DFT results

compound & space group & system & theory & remark & result \\
\hline
2H-CuInO2 & P63/mmc, no. 194 & In-on-Cu antisite & r2SCAN with HSE06 band edges & further charges may be stable & double donor level (2+/+) above E_v 0.56 eV; double donor level (2+/+) below E_c 1.12 eV; donor level (+/0) above E_v 1.19 eV; donor level (+/0) below E_c 0.49 eV \\
Tb3WO6(BO3) & P63, no. 173 & missing W atom & r2SCAN with HSE06 band edges & further charges may be stable; 4f levels left out & double acceptor level (-/2-) above E_v 2.08 eV; double acceptor level (-/2-) below E_c 2.78 eV; transition level (2-/4-) above E_v 3.17 eV; transition level (2-/4-) below E_c 1.69 eV; transition level (4-/6-) above E_v 3.37 eV; transition level (4-/6-) below E_c 1.49 eV \\
In2GeSe & I-42d, no. 122 & missing Se atom & r2SCAN+rVV10 with HSE06 band edges & - & transition level (2+/0) above E_v 0.22 eV; transition level (2+/0) below E_c 0.27 eV \\
BaSrO2 (barium strontium oxide) & R-3m, no. 166 & Ba-site La & HSE06 hybrid DFT & - & donor level (+/0) above E_v 4.00 eV; donor level (+/0) below E_c 0.00 eV \\